DFT results

rev-vdW-DF2 predicts that SiH<sub>3</sub>Cl(ads) → SiH<sub>2</sub>Cl(ads) + H(ads) on acac-precovered (2.6 nm⁻²) Co/Si-terminated CoSi(100) (1.56 nm² cell, acac: acetylacetonate) (remark: this method missed its lab check on clean surfaces' barriers; the barrier may be too high, as the path starts above the reactants' lowest state) has a forward activation barrier from the adsorbed reactant of 0.40 eV, an E<sub>a</sub>,rev (from separately adsorbed products) of 0.86 eV and a transition-state energy relative to the gas-phase reactant of -0.09 eV.

optB88-vdW//rev-vdW-DF2 gives the loss of one H atom from adsorbed CH<sub>3</sub>CHCH to the Ir(100) surface, leaving CH<sub>2</sub>CHCH* and H* (remark: the same calculation in rev-vdW-DF2 missed its lab check) a forward activation barrier from the adsorbed reactant of 0.45 eV.